First-principles data

Crystal	Symmetry	Case	Method	Remark	Result
substitutional lanthanum on the zirconium site in an orthorhombic Hf<sub>0.5</sub>Zr<sub>0.5</sub>O<sub>2</sub> capacitor with TiN(111) top and bottom electrodes	-	2.5 Å from the electrode's outer plane at interface 1, at a site bonded to 6 O, 6.3×10¹³ per cm²	r2SCAN meta-GGA	one site in one model; the oxide holds a little charge at the Fermi level; only its sign was checked against measurements	shift of the electron barrier (positive if the effective work function rises) 0.01 eV
dehydrated amorphous SiO<sub>2</sub> surface exposing strained silicon atoms and bearing 1.4 free OH groups per square nanometer	-	C atom (in C8H11O2Si; bonded to 3 H and O; one of 2 alike) of reacted SiPh(OMe)3 (split into C8H11O2Si (on O) and CH3O (on Si)), coverage 0.69 per nm²	HSE06 ΔSCF on r2SCAN+rVV10 geometries	its lab check passed, but had no case like this; one small patch, and a learned potential made the glass; the surface is metastable, as it has a lower form; other products may be lower	core-level C 1s binding energy (from the vacuum level of the adsorbate-free surface, calibrated to one measured line) 291.34 eV
AuAl intermetallic	P2<sub>1</sub>/m, No. 11	gold interstitial (Au<sub>i</sub>), cell with β = 92°	r2SCAN + transition-state theory with r2SCAN vibrations	this method missed its lab check on diffusion in compounds	log10 of the defect's own diffusion coefficient in cm²/s at 300 °C (across (100)) -9.8
H-transfer step from adsorbed CHF<sub>3</sub> to the Rh(111) surface, CHF<sub>3</sub>* → CF<sub>3</sub>* + H*	-	-	harmonic transition-state theory on RPBE//rev-vdW-DF2	-	log10 of the backward rate constant in s⁻¹ (300 °C, per site at unit coverages) 3.5; log10 of the reaction probability per collision from the gas (300 °C) -13.7